DFT results

Q: What does HSE06 give for P on In's site near the interface of pseudomorphic In0.5Ga0.5As on InP(001) (1.0 Å into the InP from interface 1, at a site bonded to 2 As + 2 P) (remark: one site in one model; this method missed its lab check)?
A: The thermodynamic charge transition level ε(+2/+1) referenced to the In0.5Ga0.5As valence band maximum is 0.42 eV, the trap depth below the In0.5Ga0.5As conduction band edge, +2/+1 transition is 0.09 eV, the thermodynamic charge transition level ε(+2/+1) referenced to the InP valence band maximum is 0.88 eV and the trap depth below the InP conduction band edge, +2/+1 transition is 0.44 eV.